Calculated properties

In2SnTe2 [C2/m]; r²SCAN+rVV10 (remark: elastically unstable); elastic constant (C46) -10.2 GPa
SrCaRh2Zn [Imm2]; r2SCAN; elastic constant (C11) 118 GPa; elastic constant (C12) 86.7 GPa; elastic constant (C13) 37.0 GPa; elastic constant (C22) 126 GPa; elastic constant (C23) 43.0 GPa; elastic constant (C33) 108 GPa
Zr3Se4 [P63/m]; r²SCAN+rVV10; elastic constant (C11) 100 GPa; elastic constant (C12) 41.3 GPa; elastic constant (C13) 43.4 GPa; elastic constant (C33) 124 GPa; elastic constant (C44) 49.5 GPa
BaAu4As2 [C2/m]; r²SCAN+rVV10 (remark: elastically unstable); elastic constant (C44) -10.4 GPa; elastic constant (C55) 20.8 GPa; elastic constant (C66) -0.4 GPa; elastic constant (C15) 26.5 GPa; elastic constant (C25) 7.8 GPa; elastic constant (C35) 1.2 GPa
Fe2Ir [C2/m]; r2SCAN; elastic constant (C44) 142 GPa; elastic constant (C55) 102 GPa; elastic constant (C66) 140 GPa; elastic constant (C15) -40.3 GPa; elastic constant (C25) 0.4 GPa; elastic constant (C35) 48.6 GPa
La2MnRh2 [Immm]; r2SCAN; elastic constant (C11) 124 GPa; elastic constant (C12) 61.9 GPa; elastic constant (C13) 74.7 GPa; elastic constant (C22) 127 GPa; elastic constant (C23) 49.2 GPa; elastic constant (C33) 126 GPa
Zr3SiO8 [I-42m]; r2SCAN; elastic constant (C11) 366 GPa; elastic constant (C12) 230 GPa; elastic constant (C13) 131 GPa; elastic constant (C33) 352 GPa; elastic constant (C44) 7.1 GPa; elastic constant (C66) 109 GPa
YSc2In3Se6 [C2/m]; r²SCAN+rVV10; elastic constant (C44) 27.5 GPa; elastic constant (C55) 27.7 GPa; elastic constant (C66) 30.0 GPa; elastic constant (C15) -11.0 GPa; elastic constant (C25) 11.3 GPa; elastic constant (C35) 0.2 GPa
NbRh3In2 [P4/mmm]; r2SCAN; elastic constant (C11) 275 GPa; elastic constant (C12) 129 GPa; elastic constant (C13) 155 GPa; elastic constant (C33) 257 GPa; elastic constant (C44) 97.4 GPa; elastic constant (C66) 67.6 GPa
Ti2MoFe5B2 [P4/mbm]; r2SCAN; elastic constant (C11) 473 GPa; elastic constant (C12) 174 GPa; elastic constant (C13) 162 GPa; elastic constant (C33) 519 GPa; elastic constant (C44) 175 GPa; elastic constant (C66) 178 GPa
Fe3Rh4Zn [Pmmm]; r2SCAN; elastic constant (C11) 315 GPa; elastic constant (C12) 158 GPa; elastic constant (C13) 160 GPa; elastic constant (C22) 358 GPa; elastic constant (C23) 113 GPa; elastic constant (C33) 358 GPa
RhIr3Si2 [Pmc21]; r2SCAN; elastic constant (C11) 456 GPa; elastic constant (C12) 238 GPa; elastic constant (C13) 212 GPa; elastic constant (C22) 410 GPa; elastic constant (C23) 249 GPa; elastic constant (C33) 338 GPa
Sc2S3 [C2/c]; r2SCAN; elastic constant (C44) 56.1 GPa; elastic constant (C55) 46.5 GPa; elastic constant (C66) 37.9 GPa; elastic constant (C15) -4.2 GPa; elastic constant (C25) 14.6 GPa; elastic constant (C35) 1.9 GPa
C3H5N5O3Zn [Cc]; r²SCAN+rVV10; elastic constant (C44) 12.9 GPa; elastic constant (C55) 8.3 GPa; elastic constant (C66) 27.2 GPa; elastic constant (C15) 11.8 GPa; elastic constant (C25) 1.0 GPa; elastic constant (C35) 6.1 GPa
CaTi5O11 [Pnma]; r2SCAN; elastic constant (C11) 283 GPa; elastic constant (C12) 120 GPa; elastic constant (C13) 139 GPa; elastic constant (C22) 275 GPa; elastic constant (C23) 111 GPa; elastic constant (C33) 302 GPa
Sr7Os4O19 [C2/m]; r2SCAN; elastic constant (C11) 183 GPa; elastic constant (C12) 69.8 GPa; elastic constant (C13) 71.5 GPa; elastic constant (C22) 187 GPa; elastic constant (C23) 84.8 GPa; elastic constant (C33) 202 GPa
Mg2Ag3Ga [P2/m]; r2SCAN; elastic constant (C46) 0.1 GPa
Mn3As2 [Cmc21]; r2SCAN; elastic constant (C11) 110 GPa; elastic constant (C12) 28.1 GPa; elastic constant (C13) 40.2 GPa; elastic constant (C22) 98.2 GPa; elastic constant (C23) 38.4 GPa; elastic constant (C33) 125 GPa
Hg3SeS2 [Cmc21]; r²SCAN+rVV10; elastic constant (C44) 10.9 GPa; elastic constant (C55) 10.8 GPa; elastic constant (C66) 11.8 GPa
Bi6VO8(PO4)2 [C2]; r²SCAN+U; elastic constant (C11) 104 GPa; elastic constant (C12) 25.4 GPa; elastic constant (C13) 38.0 GPa; elastic constant (C22) 151 GPa; elastic constant (C23) 29.0 GPa; elastic constant (C33) 144 GPa
RbBiF6 [R-3]; r2SCAN; elastic constant (C11) 38.5 GPa; elastic constant (C12) 11.4 GPa; elastic constant (C13) 4.9 GPa; elastic constant (C33) 36.1 GPa; elastic constant (C44) 5.6 GPa; elastic constant (C14) -0.8 GPa
DyS2 [P4/nmm]; r2SCAN; elastic constant (C11) 174 GPa; elastic constant (C12) 74.5 GPa; elastic constant (C13) 53.4 GPa; elastic constant (C33) 189 GPa; elastic constant (C44) 51.7 GPa; elastic constant (C66) 31.1 GPa
NaSnN [P63mc]; r²SCAN+rVV10; elastic constant (C11) 171 GPa; elastic constant (C12) 41.3 GPa; elastic constant (C13) 16.3 GPa; elastic constant (C33) 96.6 GPa; elastic constant (C44) 18.9 GPa
Yb3Cu6Sn5 [Immm]; r2SCAN; elastic constant (C11) 154 GPa; elastic constant (C12) 53.0 GPa; elastic constant (C13) 56.2 GPa; elastic constant (C22) 122 GPa; elastic constant (C23) 60.3 GPa; elastic constant (C33) 117 GPa
Tm5Pd2In4 [Pbam]; r2SCAN; elastic constant (C11) 125 GPa; elastic constant (C12) 48.2 GPa; elastic constant (C13) 59.3 GPa; elastic constant (C22) 143 GPa; elastic constant (C23) 58.1 GPa; elastic constant (C33) 101 GPa
Pr3GeO5(PO4) [P21/c]; r2SCAN; elastic constant (C11) 210 GPa; elastic constant (C12) 79.7 GPa; elastic constant (C13) 65.5 GPa; elastic constant (C22) 211 GPa; elastic constant (C23) 53.1 GPa; elastic constant (C33) 208 GPa
V4Mo5 [C2/m]; r2SCAN; elastic constant (C46) 20.4 GPa
In5Se5Br [Pmn21]; r²SCAN+rVV10; elastic constant (C44) 15.6 GPa; elastic constant (C55) 25.1 GPa; elastic constant (C66) 20.7 GPa
CeMn4Al8 [I4/mmm]; r2SCAN; elastic constant (C11) 227 GPa; elastic constant (C12) 17.8 GPa; elastic constant (C13) 28.2 GPa; elastic constant (C33) 183 GPa; elastic constant (C44) 72.2 GPa; elastic constant (C66) 63.0 GPa
Zr2Ni3RhSi4 [P-4m2]; r2SCAN; elastic constant (C11) 292 GPa; elastic constant (C12) 109 GPa; elastic constant (C13) 160 GPa; elastic constant (C33) 279 GPa; elastic constant (C44) 99.7 GPa; elastic constant (C66) 92.5 GPa
ordered Hf2In0.5Al0.5 [C2/m]; r2SCAN; elastic constant (C46) -8.6 GPa
Ni3Cu [Pmmm]; r2SCAN; elastic constant (C44) 128 GPa; elastic constant (C55) 52.8 GPa; elastic constant (C66) 129 GPa